First-principles data

γ-CsPbBr<sub>3</sub> by PBE → crystallographic density D<sub>x</sub> 4.59 g/cm^3, formation energy ΔE<sub>cp</sub> relative to the most competing phases -19 meV/atom, E<sub>coh</sub> per atom 2.89 eV per atom [measured: density 4.87 g/cm³ (orthorhombic, 300 K)]
La<sub>4</sub>NpN<sub>5</sub> (I4/mmm) by r2SCAN → mean atomic volume 17.9 Å³ per atom